Simulation summary

formula, symmetry, system, method, result, measured
MgTiN2, R-3m, -, r2SCAN, density 4.26 g/cm³; energy above competing phases -119 meV/atom; cohesive energy 5.56 eV/atom, -
Sr3ZrSe5, C2/m, -, r2SCAN, density 4.42 g/cm³; energy above competing phases 45 meV/atom; cohesive energy 4.70 eV/atom, -
Al4O5, P-3, -, r2SCAN, density 3.73 g/cm³; energy above competing phases 85 meV/atom; cohesive energy 6.15 eV/atom; states at Fermi level 0.04 per eV per atom, -
BeMn3O4, P-43m, -, r²SCAN+U, density 4.40 g/cm³; energy above competing phases 80 meV/atom, -
La2YCuO5, R3m, -, r2SCAN, density 5.71 g/cm³; cohesive energy 6.50 eV/atom, -
Ba3Mn2Sc2Si2O5, I4/mmm, -, r2SCAN, density 4.95 g/cm³; cohesive energy 5.49 eV/atom; states at Fermi level 0.24 per eV per atom, -
Ru3O8, P21/c, -, r²SCAN+U, density 6.03 g/cm³; energy above competing phases 163 meV/atom; states at Fermi level 0.20 per eV per atom, -
Ti2WO6, Pbcn, -, r²SCAN+U, density 6.48 g/cm³; energy above competing phases 17 meV/atom, -
Ca3Ti2VN6, P-3m1, -, r2SCAN, density 4.30 g/cm³; energy above competing phases 111 meV/atom; cohesive energy 5.55 eV/atom; states at Fermi level 0.07 per eV per atom, -
Sc2ZrO5, P31m, -, r2SCAN, density 4.57 g/cm³; cohesive energy 7.24 eV/atom, -
Bi2NiMnO6, R3, -, r²SCAN+U, density 8.80 g/cm³; energy above competing phases 17 meV/atom, -
Eu2LuS3, P-3m1, -, r2SCAN, density 6.96 g/cm³; energy above competing phases 6 meV/atom; cohesive energy 5.27 eV/atom; states at Fermi level 0.28 per eV per atom, -
CuHfO3, P-1, -, r2SCAN, density 7.46 g/cm³; energy above competing phases 149 meV/atom; cohesive energy 6.20 eV/atom, -
BaTiSnO5, Pbam, treated as non-magnetic, r2SCAN, density 5.61 g/cm³; cohesive energy 5.76 eV/atom, -
V2Sn, I4/mmm, -, r2SCAN, density 7.43 g/cm³; energy above competing phases -32 meV/atom; cohesive energy 4.37 eV/atom, -
Ga2HfO3, P21/c, -, r2SCAN, density 6.95 g/cm³; energy above competing phases 102 meV/atom; cohesive energy 5.82 eV/atom; states at Fermi level 0.05 per eV per atom, -
AlVBO4, Pnma, -, r²SCAN+U, density 4.00 g/cm³; energy above competing phases 8 meV/atom, -
Cu8GeSi3O16, P-4m2, -, r²SCAN+U, density 5.30 g/cm³; energy above competing phases 45 meV/atom, -
MnSeO4, Cmcm, -, r²SCAN+U+rVV10, density 4.24 g/cm³, "density = 4.175 g/cm³ (α, NiSO4 type, X-ray density)"
Co3NiSn2, P21/m, -, r2SCAN, density 9.08 g/cm³; energy above competing phases 66 meV/atom; cohesive energy 4.23 eV/atom; states at Fermi level 0.55 per eV per atom, -
Cs2NaAlBi2, Ibam, -, r2SCAN, density 5.13 g/cm³; energy above competing phases -61 meV/atom; cohesive energy 2.30 eV/atom, -
Pt2CrO7, P-3, -, r²SCAN+rVV10, density 7.59 g/cm³; energy above competing phases 72 meV/atom; cohesive energy 4.60 eV/atom, -
TiFeAl, Cmcm, -, PBEsol, density 5.32 g/cm³; energy above competing phases 99 meV/atom; states at Fermi level 0.93 per eV per atom, -
YMn2Si2, I4/mmm, -, r2SCAN, density 5.36 g/cm³; energy above competing phases -49 meV/atom; cohesive energy 4.61 eV/atom; states at Fermi level 0.38 per eV per atom, "density = 5.18 g/cm³ (ThCr2Si2 type, powder, 293 K, from lattice constants, neutron diffraction)"
YScMnNiIr, Pnma, -, r2SCAN, density 8.06 g/cm³; energy above competing phases 32 meV/atom; cohesive energy 5.22 eV/atom; states at Fermi level 0.47 per eV per atom, -
Au7Sn2C, C2/m, -, r2SCAN, density 13.82 g/cm³; energy above competing phases 87 meV/atom; cohesive energy 3.77 eV/atom; states at Fermi level 0.27 per eV per atom, -
SrSnO2, Pbca, -, r2SCAN, density 5.33 g/cm³; energy above competing phases 35 meV/atom; cohesive energy 4.96 eV/atom, -
Bi2RuO7, P-1, -, r²SCAN+rVV10, density 7.80 g/cm³; energy above competing phases 24 meV/atom; cohesive energy 4.26 eV/atom, -
ScVCoB6, P2/m, -, r2SCAN, density 4.85 g/cm³; energy above competing phases 61 meV/atom; cohesive energy 6.25 eV/atom; states at Fermi level 0.33 per eV per atom, -
SiB20P20, I-4m2, -, r2SCAN, density 2.96 g/cm³; energy above competing phases 13 meV/atom; cohesive energy 5.25 eV/atom, -
Zn2InN, R-3m, -, r2SCAN, density 6.60 g/cm³; energy above competing phases 228 meV/atom; cohesive energy 2.35 eV/atom; states at Fermi level 0.41 per eV per atom, -
Ga2GeS, I-42d, -, r²SCAN+rVV10, density 4.65 g/cm³; energy above competing phases 14 meV/atom; cohesive energy 3.67 eV/atom, -